DFT results

Crystal	Symmetry	System	Method	E_surf [J/m^2]
(20-1) monoclinic Al2 Ca6 O1 surface	C2/m	top layer 2 Ca, then Al	DFT (r2SCAN)	0.76
Sr2Mn3As2O2	I4/mmm	(114) surface, ending in half a plane of Mn over SrAs	DFT (r2SCAN)	1.00
C28H26Mn2N4O10	P-1	(011) surface, ending in H (out of CH) over 2 H (out of C3H3O), 2 H, half a plane of C, C3HO (out of C3H3O), H, C (out of CH) and CHNO	r2SCAN+rVV10	0.17
(100) tetragonal Co1 Hf4 P1 surface	P4/mcc	top layer a half-occupied layer of P, then Hf	DFT (r2SCAN)	1.73
(20-21) hexagonal Pt1 Si3 Y2 surface	P6/mmm	top layer PtSi₃, then 4 Y	DFT (r2SCAN)	1.30
(010) orthorhombic Co1 Pd2 Se2 surface	Ibam	top layer Se, then Pd	DFT (r2SCAN)	0.38
(111) cubic Ba1 Rh2 surface	Fd-3m	top layer a half-occupied layer of Rh, then Ba	DFT (r2SCAN)	0.80
(1-10) triclinic F6 Sr1 V1 surface	P-1	top layer F, then F and F	r2SCAN+U	0.21
(100) triclinic calcium pyrovanadate surface	P-1	top layer O, then O and O	DFT (r2SCAN)	0.55
(105) tetragonal Ba1 Mn1 Sb2 surface	I4/mmm	top layer a half-occupied layer of Sb, then Mn	r2SCAN+rVV10	0.66
(11-20) rhombohedral As1 Cd1 In1 S1 surface	R3m	top layer As1 Cd1 In1 S1, then As1 Cd1 In1 S1	r2SCAN+rVV10	0.60
LaNb2N3	Immm	(010) surface, ending in LaNb2N3 over LaNb2N3	DFT (r2SCAN)	1.50